r2SCAN+D4 predicts that monoclinic Cl2HIO2 in P2_1 has a formation energy of -0.1 eV per atom.

DFT-PBE predicts that TaSn2 in Fddd has a formation energy of 0.0 eV per atom.

r2SCAN+rVV10 predicts that monoclinic Ba2Cl2CuO2 in P2_1/m has a formation energy of -2.3 eV per atom.

DFT-PBE gives monoclinic mercury tungsten oxide (HgWO4) in C2/c a formation energy of -1.6 eV per atom. Experiment gives it a formation enthalpy of -937 kJ/mol (298 K).